* CuTeSeCl in P21/c: r2SCAN+rVV10 volume per atom 24.9 Å³/atom
* NaBa2CuO4 in I4/mmm: r2SCAN+rVV10 with independent particles and HSE06's gap, at long wavelengths IPA birefringence Δn(0) in the static limit 0.229, independent-particle refractive index in the long-wavelength limit 2.03
* TiIrSn4 in P4/nbm: PBEsol density 9.68 g/cc, total DOS at the Fermi energy 0.78 per eV per atom
* molybdenum dioxide (MoO2) in I41/amd: r2SCAN magnetic moment 0.00 μ_B/atom
* CsBrF in I4/mmm: HSE06 calculated direct gap Eg^dir 3.81 eV
* ordered K0.5Li0.5BeF3 in I-42d: r2SCAN+rVV10 static dielectric constant ε0 5.3
* Th2WTeO10 in P-1: r2SCAN, averaged at 300 K average hole effective mass 3.00 m_e
* BiScBr6 in R-3: HSE06 calculated direct gap Eg^dir 3.48 eV
* delafossite copper indium oxide: r2SCAN Debye-averaged speed of sound 2.72 km s⁻¹, highest acoustic velocity v_max over all propagation directions 7.39 km s⁻¹, min. single-crystal sound speed (all directions) 1.71 km s⁻¹, polycrystalline acoustic impedance 35.1 MRayl, κ_min (Cahill, 300 K) 0.90 W/mK
* BiRhTe in P3m1: r2SCAN+rVV10 density 9.96 g/cc, formation energy with respect to competing phases 193 meV/atom, cohesion energy 3.87 eV per atom, total DOS at the Fermi energy 0.69 per eV per atom; vs measured: BiRhTe (pyrite type): density 10.61 g/cm³ (298 K, X-ray density)
* PbGeS3 in Cc: DD-r2SCANH with spin-orbit coupling calculated bandgap energy 3.01 eV; vs measured: PbGeS3 (monoclinic, P21/c): band gap 2.57 eV
* CsCuO in Cmcm: r2SCAN dn_avg/dP 43.23 10⁻³ per GPa, highest photoelastic stress coefficient 87.45 per TPa, maximum acousto-optical figure of merit n⁶p²/(ρv³) for longitudinal sound waves 404.53 10⁻¹⁵ s³/kg, largest Brillouin scattering figure of merit n⁷p²/ρv 1280.1 10⁻⁹ m² s/kg
* TlCuO2 in Cmcm: vdW-DF-cx ΔEf -0.58 eV per atom
* RbBr2F in P4/mmm: r2SCAN density 3.68 g/cc, formation energy with respect to competing phases -2 meV/atom, cohesion energy 2.54 eV per atom
* Ti2AlN in P63/mmc: r2SCAN avg. imaginary dielectric constant from band-to-band transitions (800–2500 nm) 25.3, mean absorption cross section per unit volume of a small sphere in water at wavelengths from 700 to 1350 nm 6.0 μm² per μm³, mean absorption cross section per unit volume of a small sphere in water at wavelengths from 400 to 700 nm 13.2 μm² per μm³
* Y2ScTc in Pnma: PBEsol, at 300 K with vibrations atomic volume at room temperature with phonon contributions (PBEsol) 24.46 Å³/atom
* bismuth bromide (BiBr3) in Cmcm: r2SCAN+D4 electron band mass 0.28 m_e
* NaAgF4 in I4/mcm: HSE06 magnetic moment 0.00 μ_B/atom
* Ca5Pd6Ge6 in Im-3m, temperature: 1200: PET-MAD, by classical dynamics at 300 K linear expansion coefficient α at room temperature from uMLIP molecular dynamics 14.9 ×10⁻⁶ K⁻¹
* NaCa3Cd4 in P4/mmm: PBEsol ρ(300 K) 22.2 micro-ohm cm
* Sr(OH)2 in P-3m1: r2SCAN+rVV10 effective hole mass mh* along the direction of largest mass 2.39 m_e, energy separation to the next band at the valence band maximum 0.88 eV, smallest vertical gap to the next band up among states near the conduction band edge 3.53 eV, minimum VB1–VB2 splitting over states near the VBM 0.00 eV, mean in-plane effective mass of holes mh* 1.85 m_e
* Li2B3N3I2 in P321: HSE06 calculated direct gap Eg^dir 5.24 eV
* Mg2In2SeS4 in P-3m1: optB86b-vdW ΔEf -0.97 eV per atom
* Zn2SbBF4 in Pna21: r2SCAN+rVV10 calculated Kane energy at the minimum direct band gap 0.00 eV